Calculated properties

## Cu3As5TeO18 (P321)
r2SCAN results
average volume per atom: 10.3 Å^3/atom